{"compound": "TaNbN2", "space_group": "Amm2", "method": "PBE", "remark": "doubtful: it includes the strain energy of another functional's geometry", "energy of formation [eV/atom]": -1.16}